First-principles data

Sc₄Ta₂BC₃ in P1 | DFT-PBEsol | bulk elastic modulus 138 GPa
In₄Bi₃SbO₈ in R3̄m | DFT-PBEsol | bulk elastic modulus 124 GPa
Ti₃Fe₅RuSiGe₂ in Cm | hybrid DFT (HSE06) | bulk elastic modulus 249 GPa
GaAl3SbPAs2 in Amm2 | hybrid DFT (HSE06) | bulk elastic modulus 72 GPa
YSc₆N₇ in Immm | DFT-PBEsol | bulk elastic modulus 205 GPa
MgHgZn₂Te₄ in I4̄ | DFT (r2SCAN) | bulk elastic modulus 44 GPa
Sc₂TaC₂ in C2/c | PET-OMat-S (machine-learned potential) | bulk elastic modulus 126 GPa
Ag₂Al₂SSe₃ in C2 | DFT-PBEsol | bulk elastic modulus 47 GPa
Ag2Pd4Al in P1 | EAM (force field) | bulk elastic modulus 148 GPa
Sr3PtGa3Ge2 in P-62m | DFT (r2SCAN) | bulk elastic modulus 58 GPa
InSnI₃ in C2/m | PET-OMAD-S+D3(BJ) (machine-learned potential) (remark: doubtful: it relaxed to a cell whose proportions differ from the given one's by over 8%) | bulk elastic modulus 20 GPa
Cr₈Ru in I4/mmm | DFT-PBEsol | bulk elastic modulus 287 GPa
ZnAlAsSe in R3m | MACE-MPA-0 (machine-learned potential) | bulk elastic modulus 69 GPa
AlZn2SbO6 in R3 | SevenNet-l3i5+D3(BJ) (machine-learned potential) | bulk elastic modulus 193 GPa
Pd₂Ni₃PtSi₄ in Amm2 | PET-OMat-S (machine-learned potential) | bulk elastic modulus 184 GPa
Pd₅AuCu₄ in Amm2 | DFT (r2SCAN) | bulk elastic modulus 173 GPa